{"formula": "Rh2O3", "sg": "R-3c", "case": "(01-12) surface", "xc": "DFT-r2SCAN", "surface energy [J/m2]": 1.59}
{"formula": "rhombohedral ZnAlSbS", "sg": "#160", "case": "(011̄8) surface plane", "xc": "DFT-r2SCAN", "surface energy [J/m2]": 0.49}
{"formula": "rhombohedral Sb₂SiTe₄", "sg": "#160", "case": "(101̄4) surface plane", "xc": "r²SCAN+rVV10", "remark": "may be polar", "surface energy [J/m2]": 0.39}
{"formula": "B20 CoSi", "case": "(210) surface plane, without spin polarization", "xc": "DFT (LDA)", "surface energy [J/m2]": 2.61}